Computed values

beta-silicon nitride (P6_3/m, no. 176), N self-interstitial, charge +1, C1 symmetry, local vibrational mode: the highest of 2, mainly a stretch of N-N | DFT-r2SCAN (remark: the structure may be metastable in r2SCAN) | isotopic shift in harmonic frequency on replacing the defect's ¹⁴N with ¹⁵N: -27.3 cm⁻¹ | change in harmonic vibrational wavenumber when one ¹⁴N lying 1.25 Å from the defect's nitrogen is replaced by ¹⁵N: -27.2 cm⁻¹
monoclinic hafnia (P2_1/c, no. 14), C substituting for O neighboring W substituting for Hf, charge -2, at a 4-fold site of O, C1 symmetry, local vibrational mode: the only one | DFT-r2SCAN (remark: its lab check passed, but had no case like this; may lie within the host's longitudinal optical band) | change in harmonic wavenumber when the defect's carbon-12 atom is replaced by carbon-13: -27.1 cm⁻¹
diamond cubic silicon (Fd-3m, no. 227), C in an interstitial position neighboring O in an interstitial position, charge 0, Cs symmetry, local vibrational mode: the 4th highest of 5, mostly of atoms other than the defect's C and O | DFT-r2SCAN | harmonic wavenumber shift Δν on substituting ¹⁸O for ¹⁶O at the defect's oxygen site: -2.6 cm⁻¹ | Δω_harm (²⁸Si→³⁰Si, one Si at 1.78 Å from defect C): -9.6 cm⁻¹
ordered Hf0.5Zr0.5O2 (Pc, no. 7), O-site vacancy neighboring H in an interstitial position, polar orthorhombic phase, Hf and Zr in alternate (001) planes, charge +1, at a 3-fold site of O, C1 symmetry, local vibrational mode: the highest of 3 | DFT-r2SCAN (remark: the H fills the vacancy; the structure may be metastable in r2SCAN) | harmonic frequency shift on replacing the defect's hydrogen with deuterium: -363.4 cm⁻¹ | H/D wavenumber ratio in the harmonic approximation on deuteration of the defect: 1.390
diamond-cubic germanium (Fd-3m, no. 227), N at a substitutional site neighboring H in an interstitial position, at the measured lattice, charge 0, C3v symmetry, local vibrational mode: the 2nd highest of 4, a bend or wag of H across its bond to N, 2-fold degenerate | DFT-r2SCAN | harmonic frequency shift on replacing the defect's hydrogen with deuterium: -301.4 cm⁻¹ | H/D wavenumber ratio in the harmonic approximation on deuteration of the defect: 1.387 | isotopic shift in harmonic frequency on replacing the defect's ¹⁴N with ¹⁵N: -1.1 cm⁻¹
4H-silicon carbide, Si-on-C antisite neighboring O in an interstitial position, 4H polytype, charge +2, C1 symmetry, local vibrational mode: the 5th highest of 5, shared by the defect's O and Si, in a phonon gap | DFT-r2SCAN (remark: its lab check passed, but had no case like this) | ²⁸Si→³⁰Si isotope shift of the harmonic frequency for the defect's Si atom: -3.8 cm⁻¹ | isotope shift of the harmonic wavenumber (³⁰Si in place of ²⁸Si at a Si 2.19 Å from the defect's Si): -1.5 cm-1
hafnium silicate (I4_1/amd, no. 141), Si-on-Hf antisite neighboring H in an interstitial position, charge -1, C1 symmetry, local vibrational mode: the 2nd highest of 4, a bend or wag of H across its bond to Si, in a phonon gap | DFT-r2SCAN (remark: its lab check passed, but had no case like this) | ²⁸Si→³⁰Si isotope shift of the harmonic frequency for the defect's Si atom: -0.6 cm⁻¹ | ¹⁶O → ¹⁸O isotope shift of the harmonic frequency for an O atom 1.67 Å from the defect Si atom: -6.0 cm⁻¹
wurtzite zinc oxide (P6_3mc, no. 186), N substituting for O, charge -1, C3v symmetry, local vibrational mode: the highest of 3, 2-fold degenerate | DFT-r2SCAN (remark: its lab check passed, but had no case like this) | isotopic shift in harmonic frequency on replacing the defect's ¹⁴N with ¹⁵N: -18.0 cm⁻¹